| crystal | symmetry | system | functional | remark | result |
|---|---|---|---|---|---|
| SrTaS3 | Pnma | - | r2SCAN | - | magnetic moment per atom 0.00 μ_B/atom |
| Al2GeO6Sr | P312, trigonal | - | r2SCAN | - | magnetic moment per atom 0.00 μ_B/atom |
| Ta3Ge | Cmcm | (112) surface | r2SCAN | - | γ_surf 2.40 J/m^2 |
| CaH12IrReY2 | R3m, rhombohedral | (01-15) surface | r2SCAN | may be polar | γ_surf 0.76 J/m^2 |
| LiVO3 (lithium metavanadate) | P2_1/c, monoclinic | - | r2SCAN | - | electronic dielectric permittivity ε_el (r2SCAN meta-GGA) 3.63 |
| GeHf3 | P4_2/n, tetragonal | - | r²SCAN, with independent particles | - | imaginary part of the film's refractive index at 365 nm 2.20; refractive index n of the film at 365 nm 2.55 |
| ZnGaGeN3 | P21 | temperature: 300 | r2SCAN | - | maximum directional lattice thermal conductivity at 300 K from the Boltzmann transport equation with r2SCAN 81.03 W m⁻¹ K⁻¹; r2SCAN-BTE orientationally averaged lattice thermal conductivity at 300 K in the isotopically pure limit 82.16 W m⁻¹ K⁻¹; phonon mean-free-path at a normalised accumulated thermal conductivity of 0.5 at 300 K (Peierls–Boltzmann equation, r²SCAN) 544.1 nm; r2SCAN phonon thermal conductivity in the a direction at 300 K from Boltzmann transport theory 73.76 W m⁻¹ K⁻¹; r2SCAN lattice thermal conductivity κ_L in the b direction at 300 K from the phonon Boltzmann equation 81.03 W m⁻¹ K⁻¹; r2SCAN BTE lattice thermal conductivity along c at 300 K 73.29 W m⁻¹ K⁻¹ |
| InBi (indium monobismuthide) | I4_1md, tetragonal | - | r2SCAN | - | mean interband contribution to Im ε between 800 and 2500 nm 55.0; average 700–1350 nm optical absorption per particle volume for a small spherical nanoparticle in water 2.3 μm² per μm³; average 400–700 nm optical absorption per particle volume for a small spherical nanoparticle in water 8.2 μm² per μm³ |
| As3B4P | P-4m2, tetragonal | temperature: 300 | r2SCAN | - | maximum directional lattice thermal conductivity at 300 K from the Boltzmann transport equation with r2SCAN 474.57 W m⁻¹ K⁻¹; r2SCAN-BTE orientationally averaged lattice thermal conductivity at 300 K in the isotopically pure limit 435.02 W m⁻¹ K⁻¹; 4-phonon to total scattering rate ratio for heat-carrying modes (phonon BTE, r2SCAN, 300 K) 8.0 %; phonon mean-free-path at a normalised accumulated thermal conductivity of 0.5 at 300 K (Peierls–Boltzmann equation, r²SCAN) 611.0 nm; r2SCAN phonon thermal conductivity in the a direction at 300 K from Boltzmann transport theory 474.57 W m⁻¹ K⁻¹; r2SCAN lattice thermal conductivity κ_L in the b direction at 300 K from the phonon Boltzmann equation 474.57 W m⁻¹ K⁻¹ |
| As2Cs3In | P2_1/c, monoclinic | - | r²SCAN+rVV10 | - | bulk modulus 15 GPa |
| HgTe8Tl4Zn5 | C2, monoclinic | - | HSE06 | - | calculated VBM–CBM gap 1.73 eV |
| AuLaO6Sr2 | P2_1/c, monoclinic | element: Au | a learned potential, harmonic, on a structure that the potential relaxed and DFT didn't | - | lowest Γ-point optical phonon frequency from a machine-learned potential (negative if imaginary) 73 cm⁻¹; MLIP highest zone-center phonon frequency without the non-analytical correction 683 cm⁻¹; lowest cell-doubling zone-boundary phonon frequency (MLIP, imaginary modes shown as negative) 36 cm⁻¹; largest imaginary phonon frequency from a machine-learning potential (given as negative, 0 if none) 0 cm⁻¹; highest phonon wavenumber calculated with a machine-learning force field 717 cm⁻¹; average vibrational frequency calculated with a machine-learned force field 299 cm⁻¹ |